| Compound | Symmetry | System | Functional | Remark | Result |
|---|---|---|---|---|---|
| wurtzite AlN | P63mc | Re on Al's site, net spin 0 μB at charge +4 and 1 μB at charge +3 | r2SCAN | an unsure charge correction; one charge would lose its carrier to a band; such values missed their lab check | E_rel (q = +4, from the q = +3 geometry) 0.64 eV; mean number of phonons emitted (Huang–Rhys factor) on relaxing in charge state +4 from the charge +3 geometry 9.6; effective phonon energy ħΩ in charge state +4, along the +4/+3 configuration coordinate 56 meV; E_rel (q = +3, from the q = +4 geometry) 0.69 eV; mean number of phonons emitted (Huang–Rhys factor) on relaxing in charge state +3 from the charge +4 geometry 10; effective phonon energy ħΩ in charge state +3, along the +4/+3 configuration coordinate 58 meV |
| monoclinic HfO2 | P21/c | W_Hf–Si_Hf, μ_tot(q = -2) = 2 μB, μ_tot(q = -3) = 1 μB, q = -2 in a metastable atomic configuration | r2SCAN | the pair isn't bound at some charges; one charge would lose its carrier to a band; such values missed their lab check | E_rel (q = -2, from the q = -3 geometry) 0.73 eV; mean number of phonons emitted (Huang–Rhys factor) on relaxing in charge state -2 from the charge -3 geometry 17; effective phonon energy ħΩ in charge state -2, along the -2/-3 configuration coordinate 32 meV; effective phonon energy ħΩ in charge state -3, along the -2/-3 configuration coordinate 28 meV |
| ordered Hf0.5Zr0.5O2 | Pc | point defect V_Hf, M_tot = 0 μ_B at q = 0, M_tot = 1 μ_B at q = -1 | HSE06 | the same atoms are lower as another defect; a lower electronic state was found; such values missed their lab check | E_rel (q = 0, from the q = -1 geometry) 2.39 eV; E_rel (q = -1, from the q = 0 geometry) 4.00 eV |
| alpha-quartz SiO2 | - | As_Si–Al_Si, M_tot = 1 μ_B at q = -1, M_tot = 0 μ_B at q = -2 | DD-r²SCAN | one charge is never the lowest (negative U); the pair isn't bound at some charges; such values missed their lab check | E_rel (q = -1, from the q = -2 geometry) 1.77 eV; mean number of phonons emitted (Huang–Rhys factor) on relaxing in charge state -1 from the charge -2 geometry 42; effective phonon energy ħΩ in charge state -1, along the -1/-2 configuration coordinate 36 meV; E_rel (q = -2, from the q = -1 geometry) 2.05 eV; mean number of phonons emitted (Huang–Rhys factor) on relaxing in charge state -2 from the charge -1 geometry 46; effective phonon energy ħΩ in charge state -2, along the -1/-2 configuration coordinate 39 meV |
| β-Ga2O3 | C2/m | point defect Ta_Ga, 6-fold O-coordinated Ga site, mean distance 2.00 Å, total magnetic moment 0 μB for q = +2 and 1 μB for q = +1 | DD-r²SCAN | such values missed their lab check | E_rel (q = +2, from the q = +1 geometry) 1.15 eV; mean number of phonons emitted (Huang–Rhys factor) on relaxing in charge state +2 from the charge +1 geometry 22; effective phonon energy ħΩ in charge state +2, along the +2/+1 configuration coordinate 47 meV; E_rel (q = +1, from the q = +2 geometry) 1.12 eV; mean number of phonons emitted (Huang–Rhys factor) on relaxing in charge state +1 from the charge +2 geometry 21; effective phonon energy ħΩ in charge state +1, along the +2/+1 configuration coordinate 46 meV |
| hexagonal La2O3 | P-3m1 | Cr on La's site, net spin 2 μB at charge +1 and 3 μB at charge 0 | HSE06 | such values missed their lab check | E_rel (q = +1, from the q = 0 geometry) 1.63 eV; mean number of phonons emitted (Huang–Rhys factor) on relaxing in charge state +1 from the charge 0 geometry 40; effective phonon energy ħΩ in charge state +1, along the +1/0 configuration coordinate 38 meV; E_rel (q = 0, from the q = +1 geometry) 1.66 eV; mean number of phonons emitted (Huang–Rhys factor) on relaxing in charge state 0 from the charge +1 geometry 45; effective phonon energy ħΩ in charge state 0, along the +1/0 configuration coordinate 34 meV |
| wurtzite GaN | P63mc | H_i–O_N, μ_tot(q = +1) = 1 μB, μ_tot(q = 0) = 0 μB, q = +1 in a metastable atomic configuration | r2SCAN | one charge is never the lowest (negative U); the pair isn't bound at some charges; such values missed their lab check | E_rel (q = +1, from the q = 0 geometry) 0.73 eV; mean number of phonons emitted (Huang–Rhys factor) on relaxing in charge state +1 from the charge 0 geometry 19; effective phonon energy ħΩ in charge state +1, along the +1/0 configuration coordinate 34 meV; E_rel (q = 0, from the q = +1 geometry) 1.07 eV; mean number of phonons emitted (Huang–Rhys factor) on relaxing in charge state 0 from the charge +1 geometry 22; effective phonon energy ħΩ in charge state 0, along the +1/0 configuration coordinate 45 meV |
| C-type Y2O3 | - | point defect N_O, M_tot = 1 μ_B at q = +2, M_tot = 0 μ_B at q = +1 | DD-r²SCAN | one charge is never the lowest (negative U); the spin is unsure; such values missed their lab check | E_rel (q = +2, from the q = +1 geometry) 1.39 eV; mean number of phonons emitted (Huang–Rhys factor) on relaxing in charge state +2 from the charge +1 geometry 27; effective phonon energy ħΩ in charge state +2, along the +2/+1 configuration coordinate 47 meV; E_rel (q = +1, from the q = +2 geometry) 1.33 eV; mean number of phonons emitted (Huang–Rhys factor) on relaxing in charge state +1 from the charge +2 geometry 29; effective phonon energy ħΩ in charge state +1, along the +2/+1 configuration coordinate 41 meV |